Computed values

At the r2SCAN+SOC level, Cu2LaSi2Y (space group P-3m1) shows a computed band gap of 0.00 eV.

According to v2-sregTM, Pt2VNiGe2 (space group P-4m2) has a computed band gap of 0.00 eV.

According to r2SCAN, Cr3B4 (space group Immm) (-0.8% uniaxial strain along [001]) has an electronic density of states near the Fermi level (within about 0.2 eV) of 0.611 states/eV per atom, an energy relative to the unstrained structure of 0.986 meV per atom and a σ (uniaxial, tension positive) of -4.716 GPa.

According to HSE12, CoS (space group I4/m) has a computed band gap of 0.00 eV.

According to AM05+SOC, B2 AlIr (at 16 GPa) (remark: without LO-TO splitting) has a highest phonon wavenumber at q = 0 (without LO–TO splitting) of 339 cm-1.

At the r2SCAN level, Ba2Cu2Cd2O5 (space group C2/m) shows a hole effective mass (harmonic mean over directions) of 2.243 m_e, a modulus of rigidity (Hill average) of 24.34 GPa, a Young's modulus (Voigt–Reuss–Hill average) of 66.75 GPa, a Poisson's ratio (Voigt–Reuss–Hill average) of 0.371 and a polycrystalline P-wave velocity of 4.131 km/s.

At the r2SCAN level, InAl5PSb5 (space group P3m1) (on the lattice of InGa5PSb5) shows a computed smallest direct gap of 0.156 eV.

At the PBEsol level, ordered Cs0.5Rb0.5KPtTe2 (space group C2) (+0.5% biaxial strain in the (010) plane) shows a volume of 34.1 Å³ per atom.